Calculated properties

According to HSE, interstitial Be in diamond cubic Si in Fd-3m (charge +1, spin 1/2, about D3d symmetry, nucleus: Si with 4 Si at 2.35 to 2.36 Å, 3.56 Å from the atom with the most spin, mean of 6 alike) (remark: the isotropic part lacks core polarization) has an isotropic ²⁹Si hyperfine coupling a of -28.6 MHz and an axial ²⁹Si hyperfine coupling b (A∥ = a + 2b) of -1.73 MHz.
At the HSE level, Fᵢ–B_Si in 4H-SiC in P6₃mc (4H polytype, charge -1, spin 1/2, on the quasi-cubic site of Si, about C1 symmetry, nucleus: Si with 4 C at 1.83 to 1.91 Å, 1.83 Å from the atom with the most spin) (remark: this charge is never the stable one; the isotropic part lacks core polarization) shows an isotropic ²⁹Si hyperfine coupling a of -24.9 MHz and an axial ²⁹Si hyperfine coupling b (A∥ = a + 2b) of -0.92 MHz.